DFT results

Calculations on CaRhO6Br in P312 with DFT (PBEsol) yield a θ_D^el of 487.6 K.

Calculations on CaAuO2 in Cmmm (cell parameters taken from SrAuO2) with DFT (r2SCAN) yield a θ_D^el of 289.3 K.

Calculations on Mg3CdO4 in Cmmm with DFT (PBEsol) yield a θ_D^el of 647.7 K.

With DFT (PBEsol), we obtain for Hf2PtSi2 in Immm a θ_D^el of 378.4 K.